HSE06 hybrid DFT run on Zr3Nb2Ge3 [P63/mcm], neutral Nb vacancy, 32-atom cell finished: D(E) averaged from about 0.4 eV below to about 0.4 eV above E_F = 0.407 states/eV per atom
HISS run on tetragonal nickel molybdenum boride (NiMoB) [P4/nbm] finished: D(E) averaged from about 0.4 eV below to about 0.4 eV above E_F = 0.455 states/eV per atom
GGA-PBEsol run on PdAg15 [P-6m2], neutral Ag vacancy (site 1 of 5), 32-atom cell finished: D(E) averaged from about 0.4 eV below to about 0.4 eV above E_F = 0.307 states/eV per atom
BEEF-vdW run on trigonal Zr-Co-Zn compound ZrCoZn [P31m], Ru dopant on a Co site (RuCo) (9-fold site), 1 in 9 finished: D(E) averaged from about 0.4 eV below to about 0.4 eV above E_F = 0.850 states/eV per atom
HSE06 hybrid DFT run on rock-salt CrN, Mg dopant on a Cr site (MgCr), 1 in 16 (remark: not the ground state) finished: D(E) averaged from about 0.4 eV below to about 0.4 eV above E_F = 0.196 states/eV per atom, spin polarization P close to the Fermi level = 99.61 %, maximum spin magnetic moment on a single atom = 2.668 Bohr magnetons
PBEsol+SOC run on monoclinic neodymium phosphide (NdP₅) [P2₁/m] (remark: doubtful: the result may owe much to the strain of another method's geometry) finished: D(E) averaged from about 0.4 eV below to about 0.4 eV above E_F = 0.930 states/eV per atom
r2SCAN meta-GGA run on LaRhPdGa2 [P4/nmm] finished: D(E) averaged from about 0.4 eV below to about 0.4 eV above E_F = 0.509 states/eV per atom
DFT-LDA run on rhombohedral zirconium niobium carbide (ZrNb₃C₃) [R3m] finished: D(E) averaged from about 0.4 eV below to about 0.4 eV above E_F = 0.560 states/eV per atom
v2-sregTM run on tetragonal Ti-Mo-Ru compound Ti₄MoRu₃ [P4/mmm], neutral Ru antisite on the Ti site (RuTi) (next to 4 Mo and 4 Ru), 32-atom cell finished: D(E) averaged from about 0.4 eV below to about 0.4 eV above E_F = 0.511 states/eV per atom
revTPSS run on V3W2Al [P4/mmm], neutral W-on-Al antisite, 24-atom cell finished: D(E) averaged from about 0.4 eV below to about 0.4 eV above E_F = 0.831 states/eV per atom
r²SCAN+SOC run on orthorhombic molybdenum rhenium selenide (MoReSe₄) [Pmmn] finished: D(E) averaged from about 0.4 eV below to about 0.4 eV above E_F = 0.402 states/eV per atom
HSE06 hybrid DFT run on CoPtNi3Al3 [Pm], neutral C interstitial, 24-atom cell finished: D(E) averaged from about 0.4 eV below to about 0.4 eV above E_F = 0.297 states/eV per atom
GGA-PBEsol run on monoclinic Hf-Pt-In compound HfPt₄In [P2₁/m], neutral Ar interstitial (Arᵢ), 24-atom cell finished: D(E) averaged from about 0.4 eV below to about 0.4 eV above E_F = 0.327 states/eV per atom
HSE06 hybrid DFT run on tetragonal platinum palladium nickel silicide (PtPdNi₂Si₂) [P4mm] finished: D(E) averaged from about 0.4 eV below to about 0.4 eV above E_F = 0.107 states/eV per atom
SCAN+rVV10 run on tetragonal NpOSe [P4/nmm] (remark: doubtful) finished: D(E) averaged from about 0.4 eV below to about 0.4 eV above E_F = 1.791 states/eV per atom, spin polarization P close to the Fermi level = 99.65 %
GGA-PBEsol run on tetragonal SrRuO₃ [I4/mcm] finished: D(E) averaged from about 0.4 eV below to about 0.4 eV above E_F = 0.565 states/eV per atom, spin polarization P close to the Fermi level = -15.84 %, maximum spin magnetic moment on a single atom = 1.126 Bohr magnetons [measured: SrRuO3 (perovskite, Pnma): ordered moment = 1.4 μB (for Ru, neutron diffraction)]
HSE06 hybrid DFT run on tetragonal Sc-Zr-Zn compound ScZr₁₂Zn₃ [P4/mmm], W dopant on a Zr site (WZr) (site 3 of 5), 1 in 24 finished: D(E) averaged from about 0.4 eV below to about 0.4 eV above E_F = 0.836 states/eV per atom
r2SCAN meta-GGA run on Cu2C3S3 [P-1], V substituting for Cu (site 1 of 3), 1 in 8 finished: D(E) averaged from about 0.4 eV below to about 0.4 eV above E_F = 0.214 states/eV per atom, spin polarization P close to the Fermi level = 19.77 %, total spin magnetic moment of the cell = 1.829 Bohr magnetons, maximum spin magnetic moment on a single atom = 2.013 Bohr magnetons
HSE06 hybrid DFT run on tetragonal lanthanum tin germanide (La₂SnGe₂) [P4/mbm] finished: D(E) averaged from about 0.4 eV below to about 0.4 eV above E_F = 0.352 states/eV per atom
HISS run on tetragonal zinc nickel selenide (ZnNi₂Se₄) [I4₁/amd] finished: D(E) averaged from about 0.4 eV below to about 0.4 eV above E_F = 0.474 states/eV per atom
mBEEF run on hexagonal Sr-Au compound Sr₇Au₃ [P6₃mc] finished: D(E) averaged from about 0.4 eV below to about 0.4 eV above E_F = 0.795 states/eV per atom
HISS run on Zn3Al [I4/mmm], In substituting for Al, 1 in 8 finished: D(E) averaged from about 0.4 eV below to about 0.4 eV above E_F = 0.277 states/eV per atom
MS0 run on tetragonal In-Ga compound InGa₃ [P4mm], Mg dopant on an In site (MgIn), 1 in 8 (remark: doubtful) finished: D(E) averaged from about 0.4 eV below to about 0.4 eV above E_F = 0.373 states/eV per atom
GGA-PBEsol run on TiCuAl6 [Cmmm], neutral Ti vacancy, 32-atom cell finished: D(E) averaged from about 0.4 eV below to about 0.4 eV above E_F = 0.410 states/eV per atom
rVV10 run on TiBr2I [Ama2], neutral Ti-on-I antisite, 32-atom cell finished: D(E) averaged from about 0.4 eV below to about 0.4 eV above E_F = 0.766 states/eV per atom, spin polarization P close to the Fermi level = 25.56 %, maximum spin magnetic moment on a single atom = 0.465 Bohr magnetons
HSE06 hybrid DFT run on hexagonal zirconium oxide (Zr₃O) [P6₃22], Mo dopant on a Zr site (MoZr), 1 in 18 finished: D(E) averaged from about 0.4 eV below to about 0.4 eV above E_F = 0.465 states/eV per atom
r2SCAN meta-GGA run on Cs2PbCrCl6 [I4/m], Ag substituting for Pb, 1 in 4 finished: D(E) averaged from about 0.4 eV below to about 0.4 eV above E_F = 0.176 states/eV per atom, spin polarization P close to the Fermi level = 100 %, total spin magnetic moment of the cell = 15 Bohr magnetons, maximum spin magnetic moment on a single atom = 3.566 Bohr magnetons
r2SCAN meta-GGA run on hexagonal titanium tungsten nitride (Ti₂W₃N₅) [P-6m2], O dopant on a N site (ON) (site 2 of 3), 1 in 20 finished: D(E) averaged from about 0.4 eV below to about 0.4 eV above E_F = 0.324 states/eV per atom
r2SCAN meta-GGA run on B2 VRu, Zr dopant on a vanadium site (Zr_V), 1 in 16 finished: D(E) averaged from about 0.4 eV below to about 0.4 eV above E_F = 1.448 states/eV per atom
HSE06 hybrid DFT run on cubic vanadium selenide (V₃Se) [Pm-3n] finished: D(E) averaged from about 0.4 eV below to about 0.4 eV above E_F = 0.422 states/eV per atom
r2SCAN meta-GGA run on LaYSc6 [P-6m2], neutral La-on-Sc antisite (site 2 of 2), 24-atom cell finished: D(E) averaged from about 0.4 eV below to about 0.4 eV above E_F = 1.542 states/eV per atom
GGA-PBEsol run on rhombohedral Mg-Rh-Al compound Mg₂RhAl₃ [R-3m], Ir dopant on a Rh site (IrRh), 25% Ir finished: D(E) averaged from about 0.4 eV below to about 0.4 eV above E_F = 0.359 states/eV per atom